DFT results

At the PBEsol level, As1 B2 Ga2 N3 in Cm (remark: without LO-TO splitting) shows a highest Γ-point phonon frequency of 921 cm^-1. According to r2SCAN, Au8 Ba1 La2 Sr1 in Immm (remark: without LO-TO splitting) has a highest Γ-point phonon frequency of 129 cm^-1. At the PBEsol level, Ge2 Nb1 W1 in P-6m2 (remark: without LO-TO splitting) shows a highest Γ-point phonon frequency of 300 cm^-1. At the PBEsol level, Cu3 W1 in Pm-3m (remark: without LO-TO splitting) shows a highest Γ-point phonon frequency of 190 cm^-1. According to MACE-MPA-0+D3(BJ) (machine-learned potential), In4AlN5 in I-4m2 (remark: without LO-TO splitting) has a highest Γ-point phonon frequency of 659 cm^-1. At the PBEsol level, Nb4 Ta3 in I4/mmm (remark: without LO-TO splitting) shows a highest Γ-point phonon frequency of 208 cm^-1. At the r2SCAN level, Co3 Si1 in P63/mmc (remark: without LO-TO splitting) shows a highest Γ-point phonon frequency of 373 cm^-1. According to rVV10, As2SSe2 in R-3m (remark: without LO-TO splitting) has a highest Γ-point phonon frequency of 245 cm^-1. At the PET-MAD-S 1.6+D3(BJ) (machine-learned potential) level, Rb2InBiI6 in R-3 (remark: without LO-TO splitting) shows a highest Γ-point phonon frequency of 117 cm^-1. According to MACE-MPA-0+D3(BJ) (machine-learned potential), F in Cmce (remark: doubtful: it relaxed to a cell whose proportions differ from the given one's by over 8%; without LO-TO splitting) has a highest Γ-point phonon frequency of 974 cm^-1. According to PBEsol, C1 Hf3 N3 Nb1 in Immm (remark: without LO-TO splitting) has a highest Γ-point phonon frequency of 611 cm^-1. At the PET-OMat-S (machine-learned potential) level, Ca2LaY in P4mm (remark: without LO-TO splitting) shows a highest Γ-point phonon frequency of 155 cm^-1.